crystal, symmetry, system, expt., functional, remark, result
Co9NbTa2 (0001) surface, No. 166, 12.3 Å film, -, HSEsol, -, density of states N(E) averaged over approximately E_F ± 0.2 eV 0.266 states/eV per atom; spin polarisation in the vicinity of the Fermi level 13.55 %; largest atomic spin magnetic moment 1.750 μB
rhombohedral EuOF (0001) surface, -, 6.4 Å film, -, BEEF-vdW, -, WF 5.80 eV
Al2PBi, No. 122, "O incorporated on the P sublattice, 1 in 8", -, DFT (r2SCAN), -, unit-cell edge length a 5.879 angstrom; lattice parameter c 11.46 angstrom; avg. dopant–NN distance (4 neighbors) 2.059 angstrom; atomic volume change ΔΩ/Ω_0 -3.290 %
Co3Fe2Mn, No. 123, -, -, DFT (PBEsol), -, elastic tensor component C13 155.4 GPa; elastic tensor component C33 321.6 GPa; elastic tensor component C44 145.2 GPa; largest atomic spin magnetic moment 2.999 μB; Poisson's ratio (Voigt–Reuss–Hill average) 0.267; longitudinal sound velocity v_l (polycrystalline) 6.574 km/s
TaLaN2O, No. 57, "neutral missing Ta atom, 40-atom cell", "undoped TaLaN2O (perovskite): optical gap 2.0 eV (powder, 298 K, diffuse reflectance onset)", PBE0, -, calculated maximum gap around the Fermi energy 0.727 eV; calculated E_gap (HOMO-LUMO) 0.000 eV; total spin magnetic moment of the cell 5 μB; largest atomic spin magnetic moment 0.847 μB
TlI3, No. 62, -, -, DFT (r2SCAN), -, average volume per atom 41.8 Å³/atom
Pt9ZrMg2, No. 123, "Ni incorporated on the Pt sublattice (site 1 of 4), 1 in 18", -, hybrid DFT (HSE06), -, substitution energy 0.87 eV
NbMo3SSe7, P3m1, "Cl substituting for S, 1 in 4", -, HISS, -, density of states N(E) averaged over approximately E_F ± 0.4 eV 0.189 states/eV per atom
Ta5CN4, No. 187, "F incorporated on the N sublattice (site 2 of 2), 1 in 16", -, r2SCAN+SOC, -, substitution energy 1.89 eV
AlIn7As5Sb3, No. 6, "Ge incorporated on the Sb sublattice (site 1 of 3), 1 in 6", -, hybrid DFT (HSE06), -, substitution energy 1.32 eV
In5NiY3 (10-10) surface, No. 189, 19.1 Å film, -, vdW-DF-cx, -, WF 3.31 eV
Ga2PtRh3, No. 10, "neutral missing Pt atom, 24-atom cell, from the pure elements", -, DFT (PBEsol), -, formation enthalpy 1.92 eV
Sr2NF (001) surface, No. 227, 10.6 Å film, -, vdW-DF2, -, "calculated direct gap E_g,dir 0.561 eV"
wurtzite SiC, -, "Pb incorporated on the Si sublattice, 4.17% Pb", -, hybrid DFT (HSE06), -, unit-cell edge length a 3.095 angstrom; lattice parameter c 5.080 angstrom; avg. dopant–NN distance (4 neighbors) 2.151 angstrom; atomic volume change ΔΩ/Ω_0 2.462 %
Ga4Ti3Hf9N2, No. 107, -, -, DFT (r2SCAN), -, density of states N(E) averaged over approximately E_F ± 0.4 eV 0.881 states/eV per atom; mixing energy relative to Ti6Ga2N and Hf6Ga2N in the P4/mmm structure 3.882 meV atom⁻¹
Ta2Hf2C3 (11-20) surface, No. 160, 6.4 Å film, -, DFT (r2SCAN), -, WF 3.43 eV
CdTlSb, No. 62, -, -, hybrid DFT (HSE06), doubtful, calculated band-gap energy 0.26 eV
SnAgMg, No. 139, "neutral interstitial B, 30-atom cell", -, DFT (r2SCAN), -, largest host-atom relaxation distance 0.287 angstrom
K3Ir2O6, R-3, "neutral Ir vacancy (site 2 of 3), 44-atom cell", -, DFT (r2SCAN), "doubtful: differences from other cells or methods may come from unequal k-meshes, smearings or other settings", largest atomic spin magnetic moment 1.011 μB
In6P2As3Sb, No. 10, -, -, r2SCAN-L, -, density of states N(E) averaged over approximately E_F ± 0.4 eV 0.467 states/eV per atom
GaAl5Ag12, No. 189, -, -, PET-OMat-S (machine-learned potential), -, Debye temperature derived from elastic moduli 263.3 K
Al4Ga4Mg5, No. 87, -, -, DFT (r2SCAN), -, density of states N(E) averaged over approximately E_F ± 0.4 eV 0.338 states/eV per atom
WMnBa2O6, No. 139, "Mo incorporated on the W sublattice, 1 in 4", -, DFT (PBEsol), not the ground state, unit-cell edge length a 5.758 angstrom; lattice parameter c 8.014 angstrom; avg. dopant–NN distance (6 neighbors) 1.946 angstrom; atomic volume change ΔΩ/Ω_0 -1.591 %
GaB4As4Sb, No. 82, -, -, hybrid DFT (HSE06), -, calculated band-gap energy 1.60 eV